First-principles data

monoclinic zinc diazide (#5) was studied in r²SCANh, where its static permittivity equals 4.9.

Within r²SCAN0, double perovskite Sr2AlTaO6 (Fm-3m) is found to have a static permittivity of 21.8. Experiment gives it a static permittivity of 12.

Within HSEsol, tetragonal BeGeAs2 (#122) is found to have a static permittivity of 11.5.

Within r²SCAN+rVV10, monoclinic K2Sb4S7 (#15) is found to have a static permittivity of 16.6.

Within r2SCAN, rhombohedral NaInC2O6 (#148) is found to have a static permittivity of 6.9.

orthorhombic indium aluminum phosphide (InAl2P3) (#44) was studied in r²SCANh, where its static permittivity equals 10.1.

Within r²SCANh, tetragonal HgBeSi2P4 (#82) is found to have a static permittivity of 11.7.

Within HSE06, corundum-type Nb2Mg4O9 is found to have a static permittivity of 13.4. As measured, it has a static permittivity of 11 (ceramic, at microwave frequency).